First-principles data

Formula & Symmetry & System & Functional & Workfunction [eV] \\
\hline
Pd4Au & Immm & (001) surface, 6.9 Å film & HSE06 & 5.00 \\